Calculated properties

Task: estimate the GGA-PBEsol result for the zirconium niobium selenide ZrNbSe4 in I-4m2 (-1% uniaxial strain along [001]).
Answer: mean atomic volume 22.5 Å3/atom